Computed values

Q: What does HSE06 ΔSCF on r2SCAN geometries give for the nearest metal to an H on metal at an O vacancy holding one H (charge +1) in a-InGaO (In:Ga = 2:1) (remark: not checked against measurements; a learned potential made the glass; without the cell's charged background, about 0.2 eV higher per unit of positive charge; some sites aren't minima in HSE06; some sites include a lasting rearrangement of the glass)?
A: The core-level Ga 2p binding-energy shift (relative to its element's mean in the defect-free film, mean over 14 sites where that is Ga) is 0.13 eV, the core-level Ga 2p binding-energy shift (relative to its element's mean in the defect-free film, lowest of 14 sites where that is Ga) is -0.34 eV, the core-level Ga 2p binding-energy shift (relative to its element's mean in the defect-free film, highest of 14 sites where that is Ga) is 0.54 eV, the core-level Ga 2p binding-energy shift (relative to its element's mean in the defect-free film, mean over the 7 sites where it's bonded to 3 O and 1 H) is 0.23 eV and the core-level Ga 2p binding-energy shift (relative to its element's mean in the defect-free film, mean over the 6 sites where it's bonded to 4 O and 1 H) is 0.09 eV.

Task: estimate the HSE06 ΔSCF on r2SCAN geometries result for a $\mathrm{Ga_{Mg}}$-$\mathrm{N_{O}}$ pair in MgO (charge 0, atom: Ga with 1 N at 1.92 Å and 5 O at 2.10 to 2.11 Å, part of the defect) (remark: such values missed their lab check, which had only other elements).
Answer: core-level Ga 2p binding-energy shift (relative to Ga on Mg's site at charge +1) -0.90 eV

Task: estimate the PBEsol ΔSCF on r2SCAN geometries result for $\mathrm{Ru_{i}}$ in GaN (charge 0, atom: Ga with 3 N at 1.89 to 2.16 Å and 1 Ru at 2.25 Å, 2.2 Å from the defect) (remark: such values missed their lab check, which had only other elements; the ground state's spin is unsure).
Answer: core-level Ga 2p binding-energy shift (relative to the perfect crystal) -0.18 eV

Q: What does r2SCAN ΔSCF on HSE06 geometries give for a Ga atom (bonded to 3 N at 1.92 to 1.93 Å; 2.0 Å from the defect's centre; 5.9 Å into the GaN from the interface at the Ga face (0001) of GaN) at an N vacancy (charge +1; 6.0 Å into the GaN from the interface at the N face (000-1) of GaN) in a stack of GaN with Si$_{3}$N$_{4}$ films on its polar faces (remark: atoms' shifts narrowly missed their lab check; one small model of the interface)?
A: The core-level Ga 2p binding-energy shift (relative to the same atom without the defect) is 0.59 eV.

Task: estimate the HSE06 ΔSCF on r2SCAN geometries result for a $\mathrm{Ga_{Si}}$-$\mathrm{N_{C}}$ pair in 4H-SiC (P6$_{3}$mc, no. 186) (4H polytype, charge 0, on the Si site with 4 C at 1.89 to 1.90 Å and the C site with 4 Si at 1.88 to 1.90 Å, atom: Ga with 3 C at 1.97 Å and 1 N at 2.09 Å, part of the defect) (remark: such values missed their lab check, which had only other elements).
Answer: core-level Ga 2p binding-energy shift (relative to Ga on Si's site at charge -1) 0.97 eV

Q: What does r2SCAN ΔSCF give for the metal atom (of those within 4 Å) whose 1s level changes most at interstitial H (charge +1) in a-GaZnO (Ga:Zn = 2:1) (remark: not checked against measurements; a learned potential made the glass; without the cell's charged background, about 0.2 eV higher per unit of positive charge; some sites include a lasting rearrangement of the glass)?
A: The core-level Ga 2p binding-energy shift (relative to its element's mean in the defect-free film, mean over 19 sites where that is Ga) is 0.19 eV, the core-level Ga 2p binding-energy shift (relative to its element's mean in the defect-free film, lowest of 19 sites where that is Ga) is -0.52 eV, the core-level Ga 2p binding-energy shift (relative to its element's mean in the defect-free film, highest of 19 sites where that is Ga) is 0.73 eV, the core-level Ga 2p binding-energy shift (relative to its element's mean in the defect-free film, mean over the 14 sites where it's bonded to 4 O) is 0.24 eV, the core-level Ga 2p binding-energy shift (relative to its element's mean in the defect-free film, mean over the 4 sites where it's bonded to 5 O) is 0.22 eV and the core-level Zn 2p binding-energy shift (relative to its element's mean in the defect-free film, mean over 13 sites where that is Zn) is 0.25 eV.

Task: estimate the LAK ΔSCF on r2SCAN geometries result for a Ga atom (neighbours O at 1.81, 1.84, 1.85 and 1.91 Å; nearest metal In at 3.10 Å; 2.43 Å from the defect) at interstitial H (charge +1; as a hydroxyl; nearest metals Ga at 2.4 Å, Zn at 2.5 Å, In at 2.9 Å, Zn at 3.0 Å and Ga at 3.3 Å) in amorphous InGaZnO4 (cooled at 3 K/ps) (remark: not checked against measurements; a learned potential made the glass; without the cell's charged background, about 0.2 eV higher per unit of positive charge).
Answer: core-level Ga 2p binding-energy shift (relative to its element's mean in the defect-free film) 0.49 eV

Q: What does HSE06 ΔSCF on r2SCAN geometries give for a Ga atom (neighbours O at 1.83, 1.86, 1.90 and 1.93 Å; nearest metal Ga at 2.95 Å; 3.47 Å from the defect) at interstitial H (charge +1; as a hydroxyl; nearest metals Ga at 2.4 Å, Ga at 2.5 Å, Ga at 2.9 Å, Ga at 3.1 Å and Zn at 3.3 Å) in a-GaZnO (Ga:Zn = 5:1) (remark: not checked against measurements; a learned potential made the glass; without the cell's charged background, about 0.2 eV higher per unit of positive charge)?
A: The core-level Ga 2p binding-energy shift (relative to its element's mean in the defect-free film) is 0.74 eV.